First-principles data

When MnSn2O6 [P42/mnm] is calculated with Boltzmann equation in r2SCAN+U, the wave-like tunneling fraction of the lattice thermal conductivity at 300 K from the Boltzmann transport equation with r2SCAN+U is 1.01 % and the mean fractional phonon linewidth ⟨Γ/ω⟩ at T = 300 K from r²SCAN+U is 0.8 %.